Calculated properties

compound, case, theory, remark, minimum bond length from adsorbed-species iodine to surface silicon [angstrom], minimum bond length from adsorbed-species iodine to surface niobium [angstrom]
atomic I adsorbate on the Si termination of NbSi₂(10-12) after preadsorption of Br to an areal density of 6.5 atoms/nm², 1.53 nm² cell, rev-vdW-DF2, the surface itself rearranges, 2.57, 2.96